Calculated properties

| Formula | Symmetry | System | Method | Remark | Result |
|---|---|---|---|---|---|
| orthorhombic TiCo2Pt | Cmmm, No. 65 | - | EAM (force field) | doubtful: it relaxed to a cell whose proportions differ from the given one's by over 8% | volume 13.4 Å³/atom |
| Ba2ScSbO6 | Fm-3m | +2.25% biaxial strain in the (001) plane | SCAN | - | energy relative to the unstrained cell 12.60 meV/atom; mean in-plane stress, positive in tension 6.435 GPa |
| trigonal Zr2NbC2N | P-3m1, No. 164 | - | r2SCAN meta-GGA | - | volume 12.1 Å³/atom |
| cubic Be4S3O | P-43m, No. 215 | - | HSE06 hybrid DFT | - | volume 12.1 Å³/atom |